rVV10 gives VMoCl6 (P-31m) an atomic volume of 23.6 Å3/atom. CHGNet 0.3.0 (machine-learned potential) gives Ba2NF (P-3m1) (+3% equibiaxial strain in (0001)) an atomic volume of 25.1 Å3/atom. MACE-MPA-0 (machine-learned potential) gives In4As3P (P-43m) an atomic volume of 28.9 Å3/atom. LDA gives HfTiO4 (hafnium titanate) (I-4m2) an atomic volume of 12.3 Å3/atom. PBE+U predicts that K2CoSi2O6 (C2221) has an atomic volume of 15.0 Å3/atom. GFN1-xTB (tight binding) predicts that Ga3P2As (Imm2) (-1.2% uniaxial deformation along [001]) has an atomic volume of 22.8 Å3/atom. PBE gives Li2Ni3Si (P4332) an atomic volume of 12.4 Å3/atom. MACE-MPA-0 (machine-learned potential) predicts that RuIr2NbO8 (Imm2) has an atomic volume of 11.4 Å3/atom. PET-MAD-S 1.6 (machine-learned potential) gives Mg6CdZnO8 (P2/m) (+0.5% equibiaxial strain in (010)) an atomic volume of 9.9 Å3/atom. PBEsol gives defect chalcopyrite ZnGa2S4 (I-4) (+2% biaxial strain in the (001) plane) an atomic volume of 21.0 Å3/atom. PBE gives Mo4N3 (I4/mmm) (at 4 GPa) an atomic volume of 10.9 Å3/atom. PET-OMAD-S (machine-learned potential) gives Ag3In3SnSb (Pmm2) an atomic volume of 22.8 Å3/atom.